compound & space group & system & method & remark & result \\
\hline
amorphous In-Ga-Zn oxide (In:Ga:Zn = 1:1:4) & - & O atom (bonded to 1 In and 3 Zn; 3.44 Å from the defect) at interstitial H (charge +1; as a hydroxyl; nearest metals Ga at 2.5 Å, Zn at 2.5 Å, Zn at 2.5 Å, Zn at 2.6 Å and Zn at 2.9 Å) & LAK on r2SCAN geometries & such values missed their lab check; a learned potential made the glass & quadrupole coupling C_Q of ¹⁷O -1.84 MHz \\
gaseous VI3⁺ & - & doublet, cation of: vanadium triiodide & PBE0-D3(BJ)//ωB97X-D3(BJ) & - & electronic energy of the quartet relative to the doublet 0.70 eV \\
the aqueous equilibrium [HfCl(H2O)7]³⁺ + Cl⁻ ⇌ [HfCl2(H2O)5]²⁺ + 2 H2O & - & - & ωB97M-V/C-PCM//B3LYP-D4 with no outer waters & the same calculation in ωB97M-V/SMD missed its lab check & log10 of the binding constant at 25 °C 9.4 \\
elemental silicon (Si) & - & complex of a gold substitutional and fluorine at an interstitial site, charge -1, spin 1/2, about Cs symmetry, nucleus: Si with 4 Si at 2.36 Å, 3.8 Å from the atom with the most spin, mean of 2 alike & r2SCAN on HSE06 geometries & sensitive to the k-mesh; rough, as it's sensitive to the k-mesh; the isotropic part lacks core polarization & isotropic ²⁹Si hyperfine coupling a -19.4 MHz; axial ²⁹Si hyperfine coupling b (A∥ = a + 2b) -2.30 MHz \\
CuAu-ordered GaAlAs2 & P-4m2 & Sn on Al's site, an ordered alloy & HSE & this method missed its lab check & highest stable charge 1 e; lowest stable charge 0.00 e \\
diffusion of the Sc vacancy along the Σ5 (210)[001] symmetric tilt grain boundary in L12 Al3Sc & - & - & GGA-PBEsol & not checked against measurements & migration barrier (along [001]) 1.77 eV; migration barrier (along [1-20]) 2.40 eV; migration barrier in the easiest direction minus the bulk's -1.75 eV; migration barrier in the easiest direction minus the bulk's, plus the segregation energy -2.03 eV \\
anatase titanium(IV) oxide & I4$_1$/amd & vacant titanium site, charge 0, spin 1, about C1 symmetry, nucleus: O with 1 O at 1.21 Å, part of the defect and with the most spin & r2SCAN on HSE06 geometries & the state is in doubt; in a test radical the isotropic part was over 25% off the all-electron value & isotropic ¹⁷O hyperfine coupling a -56.8 MHz; axial ¹⁷O hyperfine coupling b (A∥ = a + 2b) 47.3 MHz \\
amorphous In-Ga mixed oxide with a molar In-to-Ga ratio of 1:5 & - & Ga atom (neighbours O at 1.85, 1.88 and 1.91 Å; H at 1.57 Å; nearest metal In at 3.18 Å; 1.56 Å from the defect) at an O vacancy holding one H (charge 0; as H on metal; the missing O was bonded to 1 In and 2 Ga; nearest metals Ga at 1.9 Å, In at 2.1 Å, Ga at 2.1 Å, Ga at 3.1 Å and Ga at 3.6 Å) & HSE06 on r2SCAN geometries & not checked against measurements; a learned potential made the glass; this method's Ga and In couplings were 30 to 70% too small in two measured radicals; the isotropic part lacks core polarization; this form is never the stable one in HSE06 & isotropic ⁶⁹Ga hyperfine coupling 221 MHz; principal ⁶⁹Ga hyperfine value (smallest in size) 208 MHz; principal ⁶⁹Ga hyperfine value (middle in size) 208 MHz; principal ⁶⁹Ga hyperfine value (largest in size) 248 MHz \\
reaction 31 Ni(tmeda)Cl2(g) + 12 SiCl4(g) + 55 H2(g) → Ni31Si12(s) + 31 tmeda(g) + 110 HCl(g) & - & tmeda: tetramethylethylenediamine & rev-vdW-DF2 & this method missed its lab check, putting depositions too far uphill & electronic reaction energy 34.74 eV; reaction free energy with each gas at 1 bar (200 °C) -5.89 eV; reaction free energy with each gas at 1 bar (300 °C) -13.73 eV; reaction free energy with each gas at 1 bar (400 °C) -21.50 eV \\
dissociation step *SiH$_2$N(CH$_3$)$_2$ → *N(CH$_3$)$_2$ + *SiH$_2$ on the (110) facet of Mo & - & - & rev-vdW-DF2 & - & N-Si distance in the transition state (breaking bond) 2.59 Å; magnitude of the transition state's imaginary frequency (rigid slab) 107 cm-1; net Bader charge on the adsorbate in the transition state -0.69 e; zero-point correction to the forward barrier -0.07 eV \\
H-transfer step from adsorbed CH$_3$CH$_2$CH$_2$C to the Co(0001) surface, CH$_3$CH$_2$CH$_2$C* → CH$_3$CH$_2$CHC* + H* & - & - & r2SCAN+rVV10//rev-vdW-DF2 & not checked against measurements & reaction energy (each species adsorbed separately) -0.14 eV \\
the gas-phase dissociation TaMeCl4⁻ → TaCl4⁻ + CH3 & - & - & ωB97M-V//ωB97X-D3(BJ) & not checked against measurements; a ground state's spin is unsure & dissociation energy at 0 K 2.69 eV \\
Me-amd* + H$_2$O* → HMe-amd* + OH* on the Ru(10$\bar{1}$1) surface & - & HMe-amd: N,N'-dimethylacetamidine, Me-amd: N,N'-dimethylacetamidinate & rev-vdW-DF2 & - & O-H distance in the transition state (breaking bond) 1.03 Å; N-H distance in the transition state (forming bond) 1.71 Å; magnitude of the transition state's imaginary frequency (rigid slab) 162 cm-1; net Bader charge on the adsorbate in the transition state -0.70 e; zero-point correction to the forward barrier -0.02 eV \\
tetragonal barium metatitanate & - & molybdenum substitutional on barium & G0W0@r2SCAN + r2SCAN relaxation energies & the perfect host is probably unstable at 0 K; less sure for a partly filled d or f shell; a charge may not be stable; the host's gap is unsure; not converged with the cell's size; not checked against measurements & transition level above valence band (+4/+3) 1.59 eV \\
ScAl7N8 & Cm & W on Sc's site, an ordered alloy & DD-RSH-CAM & - & distance from the W atom to its nearest neighbour, N (charge 0) 1.98 Å; displacement of the W atom from the lattice site (charge 0) 0.24 Å; distance from the W atom to its nearest neighbour, N (charge -2) 2.10 Å; displacement of the W atom from the lattice site (charge -2) 0.33 Å \\
Al(N(CH3)2)3 adsorbed on Al-terminated θ-CuAl2(001) & - & - & rev-vdW-DF2 & - & zero-point energy change on adsorption 0.05 eV; work function change on adsorption (one adsorbate per 1.83 nm²) -0.52 eV; highest harmonic wavenumber of the adsorbate 3026 cm-1 \\
gas-phase dissociation MoF5(NHtBu)⁻ → MoF5 + NHtBu⁻ & - & - & ωB97M-V//ωB97X-D3(BJ) & not checked against measurements & dissociation energy at 0 K 4.92 eV \\
Ni(111) with adsorbed HfCl$_4$ and no other surface species or termination layer & - & non-dissociative adsorption, θ = 1.20 nm⁻² & rev-vdW-DF2 & the same calculation in r2SCAN+rVV10 missed its lab check & adsorption energy (negative if bound) -1.73 eV \\
β-trisilicon tetranitride & - & complex of a carbon substitutional on silicon and a phosphorus substitutional on silicon, q = -1 & r²SCAN & - & Bader charge of N (one atom 3.5 Å from the defect's centre) -2.25 e; Bader charge of Si (one atom 3.6 Å from the defect's centre) 3.08 e; Bader charge of Si (one atom 3.8 Å from the defect's centre) 3.07 e; Bader charge of N (one atom 4.0 Å from the defect's centre) -2.31 e; Bader charge of N (mean over 2 atoms 4.4 Å from the defect's centre) -2.31 e; Bader charge of Si (one atom 4.8 Å from the defect's centre) 3.08 e \\
α-cristobalite SiO2(101) with 4.9 single silanols per nm² & - & band of the C-C stretch of CH bonded to two C (mixed with the bend of CH bonded to two C; skeletal bend at Si bonded to C and three O; the 3rd highest in wavenumber of 4 such; one mode per cell) at the reacting site after the step O-H* + SiPh(OMe)3 → O-SiPh(OMe)2* + MeOH, 1.6 nm² cell & r2SCAN+rVV10 & the product may have lower forms & mean length of the stretching bonds 1.399 Å; Cartesian force constant between the bond's two atoms (along the bond) 30.8 eV/Å²; share of the named motion in the band 46 % \\
vacancy-compensated La-doped Hf$_{0.5}$Zr$_{0.5}$O$_2$ (monoclinic, P21/c) with 6.25% La on cation sites and 1.56% vacancies on O sites & - & epitaxially strained to the (001) plane of the polar phase at -3% biaxial strain, in its own lowest-energy orientation, single Hf$_{15}$Zr$_{15}$La$_2$O$_{63}$ SQS & HSE06 on r2SCAN+rVV10 geometries & not checked against measurements & theoretical band gap (counting any defect levels) 5.1 eV \\
SiH4 adsorbed on hydroxylated monoclinic HfO2(001), with 7.6 bridging OH per nm² & - & coverage 0.95 per nm², intact & ωB97M-V//r2SCAN+rVV10 & not checked against measurements & adsorption energy (negative if bound) -0.37 eV \\
bare C54 TiSi$_2$(001) surface & - & reaction [C4H9O3P]H* + HfCl4 → [C4H9O3P]HfCl3* + HCl at a full inhibitor layer of butylphosphonic acid (bound by BuPO3H2 → PC4H10O3* + H*; 3.8 per nm²), surface cell area 1.57 nm², p = 10 Pa & transition-state theory on r2SCAN+rVV10 & not checked against measurements; a chelated product may be lower; the slab has a lower form; with estimated vibrations & log10 of the net rate per site in s⁻¹, ignoring competing reactions (150 °C) 4.1; log10 of the net rate per site in s⁻¹, ignoring competing reactions (250 °C) 4.1; log10 of the net rate per site in s⁻¹, ignoring competing reactions (350 °C) 4.0 \\
O vacancy with 2 Al in place of Hf and Zr beside it near the interface of orthorhombic Hf0.5Zr0.5O2(100) on amorphous SiO2 & - & depth into orthorhombic Hf$_{0.5}$Zr$_{0.5}$O$_2$ from interface 1: 0.3 Å & HSE & one site in one model & net spin moment (charge state -2) 0.00 μB \\
a shorted capacitor of wurtzite Ga0.67Sc0.33N (0001) between Ti(0001) electrodes & - & 8 cation planes thick, ordered alloy with zigzag chains of the rarer cation, hcp Ti strained to fit the film, single domain & spin-polarized r2SCAN+rVV10 on geometries relaxed without spin & the same calculation in r2SCAN+rVV10 missed its lab check; an electrode reconstructed; an interface reacted; includes any change in the interface's bonding & change in the electron barrier on polarization switching (pointing away from the electrode minus toward it) -0.60 eV \\
gaseous VO(NH2)3⁻ & - & doublet, anion of: triamidooxovanadium & ωB97X-D3(BJ) & - & zero-point energy 2.087 eV \\
gas-phase reaction Si(CH3)3(N(CH3)2) + SiF(OSiH3)3 → SiF(CH3)3 + Si(OSiH3)3(N(CH3)2) & - & second reactant: a molecular model of a fluoride; surface modeled: silica & ωB97M-V//ωB97X-D3(BJ) & - & Eckart tunneling factor at the highest transition state (100 °C) 1; Eckart tunneling factor at the highest transition state (200 °C) 1; Eckart tunneling factor at the highest transition state (300 °C) 1; Eckart tunneling factor at the highest transition state (400 °C) 1 \\
AlHI$_2$* ⟶ AlHI* + I* at the Al-terminated (110) facet of γ-phase TiAl & - & - & r2SCAN+rVV10//rev-vdW-DF2 & this method puts whole depositions too far uphill; the slab's lower magnetic state isn't used & reaction energy (each species adsorbed separately) 0.25 eV \\
amorphous In-Ga-Zn oxide (In:Ga:Zn = 4:2:3) & - & O atom (bonded to 2 Ga and 1 Zn; to 2 Ga and 2 Zn without the defect; 2.44 Å from the defect) at an O vacancy holding one H (charge -1; as H on metal; the missing O was bonded to 1 In, 1 Ga and 2 Zn; nearest metals Zn at 1.6 Å, In at 2.0 Å, In at 2.2 Å, Zn at 2.3 Å and Ga at 3.0 Å) & LAK on r2SCAN geometries & such values missed their lab check; a learned potential made the glass; it may ionize in a larger cell; metals trap two of the electrons, and in HSE06 such forms are almost never as stable as charge +1 & quadrupole coupling C_Q of ¹⁷O 4.44 MHz \\
elemental rhodium (Rh) & - & oxygen diffusing interstitially, path: the lowest for long-range travel & GGA-PBEsol & - & migration barrier 1.49 eV \\
polar orthorhombic (Pca21) HfO2 with Al on 12.5% of the cation sites and compensating vacancies on 3.12% of the O sites, with the dopants filling adjacent cation planes in turn, normal to the polar phase's a axis & - & stress-free, Hf28Al4O62 cell & HSE & not checked against measurements; the polar phase is strongly distorted & theoretical band gap (counting any defect levels) 5.8 eV \\
wurtzite GaN with Zn on 4.17% of the cation sites and Ti on 4.17% of the cation sites & - & stress-free, one quasi-random Ga44Zn2Ti2N48 cell, single domain & LDA & the same calculation in r2SCAN+rVV10 missed its lab check & piezoelectric constant d33 3.0 pm/V; piezoelectric constant d31 -1.6 pm/V; piezoelectric constant d15 -3.2 pm/V; piezoelectric constant d33,f of a clamped film (along c) 2.17 pm/V \\